Formula; Space group; Theory; Remark; Energy of mixing from Ba3Sc2ZrO9 and Ba3Sc2ZrS9 in the P-3m1 structure [meV/atom]
Ba3Sc2ZrSO8; C2/m; MS-PBEl; doubtful: it includes the strain energy of another functional's geometry; 14.57
Ba3Sc2ZrS5O4; P1; MACE-MPA-0 (machine-learned potential); doubtful: the cell and its end members may not have kept one structure; -128.1